Ta2HfVC3 [P1]
functional: AM05
remark: doubtful: it includes the strain energy of another functional's geometry
enthalpy of mixing ΔH_mix from the C2/m end members Ta2V2C3 and Ta2Hf2C3: 44.65 meV atom⁻¹